Q: What does PBE+U give for Zr$_2$TiSi$_3$O$_{12}$ (#3)?
A: The volume per atom is 17 Å^3/atom.

Q: What does Stillinger-Weber (force field) give for Cd3HgS2Se2 (Cm)?
A: The volume per atom is 26 Å^3/atom.